Computed values

crystal; symmetry; theory; remark; heat of formation [eV atom⁻¹]
Nb2PtAl3; #194; r2SCAN meta-GGA; -; -0.78
Ti6Ge2Ta; P-62m; SCAN; doubtful: it includes the strain energy of another functional's geometry; -0.33